Simulation summary

HSE06+D3(BJ) run on ZrTiSnSe6 (P3m1) finished: cell volume per atom = 22.9 Å³ per atom
DFT (r2SCAN) run on Mg2Pd3Sb (P-3m1), +2.4% biaxial strain in the (0001) plane, other dimensions held finished: average distance from each atom to its closest neighbor = 2.757 angstrom, d_min(Mg–first shell) = 2.747 angstrom, longest Mg–X distance (X = first-shell neighbor) = 3.285 angstrom
hybrid DFT (HSE06) run on ZrSn2O6 (P-31m) finished: C13 = 149.5 GPa, C33 = 245.4 GPa, C44 = 135.0 GPa, ν (Hill average) = 0.285, longitudinal sound velocity vl (polycrystalline) = 7.320 km s⁻¹, speed of sound (shear waves, polycrystal) = 4.016 km s⁻¹
TPSS run on YPdAs (P63mc) finished: ΔEf = -1.19 eV/atom